DFT results

At the r2SCAN level, cubic RhIrP (F-43m) shows an atomic volume of 14.1 Å^3/atom. According to r2SCAN, tetragonal Ag2BeSiO4 (I-42d) has an atomic volume of 11.8 Å^3/atom. At the r2SCAN level, tetragonal MnTaN (P4/nmm) shows an atomic volume of 11.6 Å^3/atom. At the r2SCAN level, ZnRhO3 (C2/m) shows an atomic volume of 11.2 Å^3/atom.